Computed values

- cuprite Cu2O, zinc atom occupying a copper lattice site next to a sodium atom occupying a copper lattice site, charge -1, atom: Na with 4 O at 2.16 to 2.48 Å, part of the defect: r2SCAN meta-GGA ground-state q_Bader(Na) 0.85 e